DFT results

DFT (r2SCAN) gives an O vacancy holding one H (charge +1) in amorphous In-Ga-Zn oxide (In:Ga:Zn = 3:2:1) (remark: not checked against measurements; a learned potential made the glass; with the core hole its sign may differ; some sites include a lasting rearrangement of the glass) a scatter (1σ) of the initial-state O 1s binding-energy shift (among 25 sites, each averaged over the O within 4 Å of the defect, relative to the same atoms without it) of 0.09 eV.